{"formula": "FeB-type TiSi", "sg": "Pnma", "case": "+4.5% shear strain between [001] and [010]", "xc": "HSE12s", "calculated energy gap [eV]": 0.0, "measured": "unstrained TiSi (Pnma): band gap 0 eV (metallic, no gap)"}
{"formula": "Zr3ZnP", "sg": "Cmcm", "case": "at the lattice parameters of Zr3SiP", "xc": "r²SCAN", "B0 [GPa]": 121}
{"formula": "SrPbCo4C4", "sg": "I422", "xc": "HSE", "atomic volume [Å³/atom]": 16}
{"formula": "CoPt2Cu2", "sg": "P-3m1", "case": "+2.4% uniaxial strain along [0001], other dimensions held", "xc": "GGA-PBEsol", "near-Fermi-level density of states (DOS, window half-width ≈ 0.2 eV) [states/eV per atom]": 0.815, "spin polarization around the Fermi energy [%]": -54.81, "largest on-site spin moment [μB]": 1.867, "orbital moment m_orb of the most strongly magnetic element [μB]": 0.106, "E(ε) − E(0) [meV/atom]": 7.442, "uniaxial stress σ (positive in tension) [GPa]": 7.614}
{"formula": "Ni4Cu5Sn3", "sg": "P3m1", "case": "+1% biaxial strain in the (11-20) plane", "xc": "HSE", "atomic volume [Å³/atom]": 14}
{"formula": "L12 titanium trialuminide", "case": "+1.5% equibiaxial strain in (001), other strain components zero", "xc": "MN15-L", "near-Fermi-level density of states (DOS, window half-width ≈ 0.2 eV) [states/eV per atom]": 0.556, "mean magnitude of the group velocity on the Fermi surface [10⁵ m/s]": 5.389}
{"formula": "LiBaCoH6", "sg": "F-43m", "xc": "HSE", "atomic volume [Å³/atom]": 11}
{"formula": "copper(II) hexafluorozirconate (CuZrF6)", "sg": "P-3", "xc": "mBEEF", "magnetic moment [μB per atom]": 0.1}
{"formula": "FePt2Ga", "sg": "P4/mmm", "xc": "DFT-LDA", "atomic volume [Å³/atom]": 14}
{"formula": "CaYCo2Ga", "sg": "Imm2", "xc": "r²SCAN", "atomic volume [Å³/atom]": 18}
{"formula": "Co5Al4", "sg": "I4/mmm", "case": "under biaxial strain of -4.5% in the (001) plane", "xc": "MACE-MPA-0 (machine-learned potential)", "atomic volume [Å³/atom]": 12}
{"formula": "CeRuSbO", "sg": "P4/nmm", "case": "at the lattice parameters of CeRuAsO", "xc": "rev-vdW-DF2", "magnetic moment [μB per atom]": 0.1}
{"formula": "MnCdAl2", "sg": "I4/mmm", "xc": "PBEsol+SOC", "magnetic moment [μB per atom]": 0.0}
{"formula": "Sc3GeN2", "sg": "P63/mmc", "case": "at 6 GPa", "xc": "SCAN+rVV10", "near-Fermi-level density of states (DOS, window half-width ≈ 0.4 eV) [states/eV per atom]": 0.187}
{"formula": "PbTi2ZrO6", "sg": "Fm-3m", "case": "at 8 GPa", "xc": "WC", "remark": "doubtful", "near-Fermi-level density of states (DOS, window half-width ≈ 0.2 eV) [states/eV per atom]": 0.407, "largest on-site spin moment [μB]": 0.883}
{"formula": "copper germanium sulphide (Cu2GeS3)", "sg": "Imm2", "case": "at 2.5 GPa", "xc": "r²SCAN-L", "near-Fermi-level density of states (DOS, window half-width ≈ 0.2 eV) [states/eV per atom]": 0.064}
{"formula": "La3B2C2O2", "sg": "C2/m", "xc": "r²SCAN", "density ρ [g/cm3]": 6.142, "mean nearest-neighbor separation [angstrom]": 1.873, "unit-cell parameter a [angstrom]": 12.80, "unit cell dimension b [angstrom]": 3.692, "c-axis length [angstrom]": 6.488, "lattice angle β of the conventional cell [degrees]": 119.3}
{"formula": "MgGa2SnN4", "sg": "Pmm2", "xc": "PET-MAD-S 1.6 (machine-learned potential)", "softest optical mode frequency at q = 0 (negative if unstable) [cm⁻¹]": -194.9}
{"formula": "ScBiO4", "sg": "Cmmm", "case": "under biaxial strain of +1% in the (010) plane", "xc": "r²SCAN", "atomic volume [Å³/atom]": 13}
{"formula": "TaNbB4", "sg": "Cmmm", "xc": "PET-OMat-S (machine-learned potential)", "B0 [GPa]": 280}
{"formula": "PdNb2S6", "sg": "C2/m", "case": "+2% strain along the [010] axis, no transverse cell relaxation", "xc": "rev-vdW-DF2", "near-Fermi-level density of states (DOS, window half-width ≈ 0.2 eV) [states/eV per atom]": 0.145}
{"formula": "C20H10N2", "sg": "P-1", "case": "at 2 GPa", "xc": "DFT-LDA", "electron effective mass [m₀]": 2.27}
{"formula": "lead(II) zirconate (PbZrO3)", "sg": "R-3", "case": "uniaxial strain ε = +0.5% along [0001]", "xc": "r²SCAN", "unit-cell parameter a [angstrom]": 5.559, "c-axis length [angstrom]": 19.41, "density ρ [g/cm3]": 6.645, "mean nearest-neighbor separation [angstrom]": 2.134, "d_min(Zr–first shell) [angstrom]": 2.096, "longest Zr–X distance (X = first-shell neighbor) [angstrom]": 2.113, "measured": "unstrained PbZrO3 (Pbam): density 8.3 g/cm³"}
{"formula": "Ta3MoC4", "sg": "Pm-3m", "xc": "r²SCAN", "near-Fermi-level density of states (DOS, window half-width ≈ 0.2 eV) [states/eV per atom]": 0.396}